DFT results

| Crystal | Symmetry | System | Functional | Remark | Formation energy E$_f$ [eV] |
|---|---|---|---|---|---|
| lithium hexafluoroplatinate(IV) | P4$_2$/mnm, #136 | neutral fluorine monovacancy (site 1 of 2), 36-atom cell, chemical potentials of the pure elements | DFT-HSE06 | doubtful: it includes the strain energy of another functional's geometry | 3.1 |
| Cd$_3$Zn$_5$Te$_8$ | Pmm2, #25 | neutral cadmium antisite on the zinc site (site 1 of 4), 32-atom cell, chemical potentials of the pure elements | r2SCAN+rVV10 | - | 0.1 |
| CsVN$_2$ | Fd$\bar{3}$m, #227 | neutral interstitial cesium, 32-atom cell, chemical potentials of the pure elements | DFT-PBEsol | - | 5.0 |
| TiNbMo$_6$ | Amm2, #38 | neutral molybdenum monovacancy (site 4 of 4), 32-atom cell, chemical potentials of the pure elements | PET-OMat-S (machine-learned potential) | - | 3.0 |
| InAl$_4$As$_4$Sb | R3m, #160 | neutral interstitial indium, 40-atom cell, chemical potentials of the pure elements | DFT-PBEsol | - | 2.7 |
| La$_5$Pb$_3$Sb | P6$_3$/mcm, #193 | neutral lanthanum monovacancy (7-fold site), 36-atom cell, chemical potentials of the pure elements | PET-OMAD-S (machine-learned potential) | - | 2.2 |
| yttrium nickel borocarbide | I4/mmm, #139 | neutral carbon monovacancy, 30-atom cell, chemical potentials of the pure elements | DFT-r2SCAN | - | 0.8 |
| Ag$_2$CdSnS$_4$ | Pm, #6 | neutral interstitial silver, 32-atom cell, chemical potentials of the pure elements | DFT-HSE06 | doubtful: it includes the strain energy of another functional's geometry | 0.8 |
| Cs$_3$PoSe | P$\bar{6}$, #174 | neutral selenium antisite on the polonium site (site 2 of 2), 30-atom cell, chemical potentials of the pure elements | revTPSS | doubtful: it includes the strain energy of another functional's geometry | -0.4 |
| SrTaIr$_2$Al | I$\bar{4}$m2, #119 | neutral aluminum antisite on the iridium site, 25-atom cell, chemical potentials of the pure elements | DFT-HSE06 | doubtful: it includes the strain energy of another functional's geometry | 1.7 |
| PdAuO$_2$ | P6$_3$/mmc, #194 | neutral gold antisite on the palladium site, 32-atom cell, chemical potentials of the pure elements | DFT-r2SCAN | - | 1.6 |
| Ca$_7$Sn$_2$GeN$_2$ | Cmmm, #65 | neutral tin antisite on the calcium site (site 1 of 4), 24-atom cell, chemical potentials of the pure elements | MS1 | doubtful: it includes the strain energy of another functional's geometry | 1.3 |
| double perovskite cesium sodium iron chloride | - | neutral interstitial cesium, 30-atom cell, chemical potentials of the pure elements | r2SCAN+rVV10 | doubtful: it includes the strain energy of another functional's geometry | -0.7 |
| Hf2ZrSn2S10 | Cm | neutral S vacancy (site 3 of 10), 30-atom cell, from the pure elements | r2SCAN+rVV10 | doubtful: it includes the strain energy of another functional's geometry | 2.9 |
| AuAg4Ga | Amm2 | neutral Ag vacancy (site 3 of 4), 36-atom cell, from the pure elements | DFT-r2SCAN | - | 0.6 |
| NbWS$_4$ | R3m, #160 | neutral niobium antisite on the tungsten site (site 1 of 2), 36-atom cell, chemical potentials of the pure elements | DFT-r2SCAN | doubtful: it includes the strain energy of another functional's geometry | -1.0 |
| Cu$_2$InAlSSe$_3$ | P1, #1 | neutral sulfur monovacancy, 40-atom cell, chemical potentials of the pure elements | DFT-HSE06 | doubtful: it includes the strain energy of another functional's geometry | 3.1 |
| Mg2TiIn3S8 | R-3m | neutral S vacancy (next to 3 In and 1 Mg), 28-atom cell, from the pure elements | DFT-r2SCAN | - | 3.0 |
| CaInO$_2$Cl | C2/m, #12 | neutral chlorine monovacancy, 30-atom cell, chemical potentials of the pure elements | DFT-HSE06 | doubtful: it includes the strain energy of another functional's geometry | 4.2 |
| Y3PdIn5 | P31m | neutral In vacancy (12-fold site), 27-atom cell, from the pure elements | r2SCAN+SOC | doubtful: it includes the strain energy of another functional's geometry | 1.8 |
| YPt2Zn | P4/mmm | neutral Pt vacancy, 32-atom cell, from the pure elements | DFT-HSE06 | doubtful: it includes the strain energy of another functional's geometry | 2.0 |
| Mg$_6$Sn$_5$Bi | C2/m, #12 | neutral interstitial tin, 24-atom cell, chemical potentials of the pure elements | PET-MAD-S 1.6 (machine-learned potential) | - | 1.8 |
| BaZnO2 | Cmcm | neutral O vacancy (site 2 of 2), 32-atom cell, from the pure elements | PBEsol+D3(BJ) | doubtful: it includes the strain energy of another functional's geometry | 5.0 |
| Ta2Mo13 | P-1 | neutral Ta-on-Mo antisite (site 1 of 7), 30-atom cell, Mo-rich | GAM | doubtful: it includes the strain energy of another functional's geometry | 0.0 |
| CuBiMo$_2$O$_8$ | P1, #1 | neutral bismuth antisite on the molybdenum site (5-fold site), 36-atom cell, chemical potentials of the pure elements | optPBE-vdW | doubtful: it includes the strain energy of another functional's geometry | 5.1 |
| Hf$_3$Zr$_3$PdSb$_2$ | P31m, #157 | neutral palladium antisite on the zirconium site, 27-atom cell, chemical potentials of the pure elements | DFT-PBEsol | - | 1.4 |
| NbMo$_{11}$Al$_4$ | Amm2, #38 | neutral niobium antisite on the molybdenum site (site 1 of 6), 32-atom cell, chemical potentials of the pure elements | PET-OMAD-S (machine-learned potential) | - | 0.1 |
| Sc$_8$SnSb$_5$ | I$\bar{4}$, #82 | neutral argon interstitial, 28-atom cell, chemical potentials of the pure elements | optPBE-vdW | doubtful: it includes the strain energy of another functional's geometry | 5.7 |
| Sr$_3$Cu$_2$Fe$_2$As$_4$ | P$\bar{3}$m1, #164 | neutral copper monovacancy, 33-atom cell, chemical potentials of the pure elements | DFT-HSE06 | doubtful: it includes the strain energy of another functional's geometry | 0.6 |
| In$_4$N$_3$As | P3m1, #156 | neutral indium monovacancy (site 2 of 4), 32-atom cell, chemical potentials of the pure elements | optB88-vdW | doubtful: it includes the strain energy of another functional's geometry | 3.0 |
| Sr2Pd3InGe4 | P-4m2 | neutral Sr vacancy, 30-atom cell, from the pure elements | DFT-HSE06 | doubtful: it includes the strain energy of another functional's geometry | 3.7 |
| TiMo$_3$Se$_8$ | Pmm2, #25 | neutral selenium monovacancy (site 3 of 4), 48-atom cell, chemical potentials of the pure elements | DFT-r2SCAN | doubtful: it includes the strain energy of another functional's geometry | 3.0 |